Simulation summary

## La3P2S (P-3m1), (11-20) surface, 4.2 Å film
PBEsol results
work function: 2.44 eV

## Hf₂ZnIn, thin film exposing the (110) face, thickness ~8 Å, Mg replacing the outermost In atoms
v2-sregTM results
work function: 4.01 eV

## Mg₅Rh₄Pd (110) (P4/mmm, tetragonal), 4.4-Å-thick slab
r2SCAN results
work function: 3.81 eV

## B2 AlY (110), 10.1-Å-thick slab
PBEsol results
work function: 3.33 eV

## Au3Sn2 (Fdd2), (010) surface, 10.4 Å film
LDA results
work function: 4.56 eV

## Sr₆RhSb₂, thin film exposing the (101̄0) face, slab thickness of about 8 Å, indexed in the ordered cell, Sr atoms nearest the surface replaced with Ca
PBEsol+D3(BJ)-ATM results
work function: 2.96 eV

## Sr2Pd (I4/mcm), (100) surface, 7.4 Å film
SCAN+rVV10 results
work function: 2.62 eV

## PdAuIn (112̄0) (R3̄m, rhombohedral), 4.4-Å-thick slab
MS-B86bl results
work function: 4.29 eV

## ordered Zr₀.₅Ti₁.₅Ge (100) (I4mm, tetragonal), 3.7-Å-thick slab
HSEsol results
work function: 3.65 eV

## Ba₃O (110) (Cmme, orthorhombic), 6.0-Å-thick slab
HSE06 results
work function: 2.16 eV

## BaCu₂Sb₂ (100) (P4/nmm, tetragonal), 9.3-Å-thick slab
PBEsol results
work function: 3.88 eV

## Pt₃Ni₄ (010) (Immm, orthorhombic), 7.1-Å-thick slab
r2SCAN results
work function: 5.06 eV

## Co5Al (P-62m), (10-10) surface, 3.7 Å film
PBEsol results
work function: 4.56 eV

## Zr₂Ni₄ZnAl (101̄0) (P3̄m1, trigonal), 10.5-Å-thick slab
PBEsol results
work function: 3.82 eV

## Ag₈In₂Sn (110) (C2/m, monoclinic), 8.1-Å-thick slab
r2SCAN results
work function: 4.14 eV

## Mg₂In₅Bi (100) (Pbam, orthorhombic), 10.2-Å-thick slab
HSE06 results
remark: doubtful: the cells may differ in a second way, such as a distortion that only some of them made, so their differences needn't come from the stated change
work function: 3.86 eV

## FeCo4Pt (P6/mmm), (10-10) surface, 13.8 Å film
r2SCAN results
work function: 4.35 eV

## RhCu5 (P4/mmm), (101) surface, 10.0 Å film
BLYP results
work function: 4.23 eV

## VRuRhZn (110) (F4̄3m, cubic), 4.2-Å-thick slab
PBEsol results
work function: 4.92 eV

## Mg₂LaPd₂ (100) (I4/mmm, tetragonal), 4.1-Å-thick slab
r2SCAN+SOC results
work function: 3.40 eV

## PtSe2, Al substituting for Pt in a sheet, 1 in 12
PBEsol results
work function: 5.71 eV

## RbCuFCl2 (I4/mcm), (100) surface, 10.9 Å film
HSE12s results
work function: 6.53 eV

## Hf₂TiSe₄Te₂, neutral selenium vacancy (site 2 of 4) in a sheet, 27-atom supercell
optB88-vdW results
remark: doubtful
work function: 4.99 eV

## Nb2Co3Sn, (10-10) film, about 9 Å thick (on the ordered crystal's own axes), with Ni for the outermost Co
HSE06 results
work function: 4.27 eV